Simulation summary

| Crystal | System | Functional | Remark | Vacuum level offset ΔE_vac (positive polar face minus negative polar face) [eV] |
|---|---|---|---|---|
| a free-standing (011) film of 5 cation layers cut from polar orthorhombic (Pmn21) HfO2 | indexed on a 3.4 × 5.1 × 3.8 Å cell, 1×2 cell, with 1 × (O²⁻ added on the positive face and O²⁻ taken off on the negative face) per 87 Å² cell | r2SCAN+rVV10 | not checked against measurements; it may have no barrier to the lower form; only metastable | -0.54 |
| substrate-free ZrO2 film with a thickness of 8 cation layers, cut parallel to the (011) plane of the polar Pca21 crystal | polarized along c, with OH⁻ and H⁺ bound to the positive and negative surfaces respectively, each at a coverage of 2 per 38 Å² | LDA on r2SCAN+rVV10 geometries | not checked against measurements; sensitive to the arrangement of H | 0.51 |